| Compound | Symmetry | Theory | Hole mass (harmonic mean over directions) [m_e] |
|---|---|---|---|
| Li₃GaI₄ | I4/mmm, tetragonal | HLE16 | 0.353 |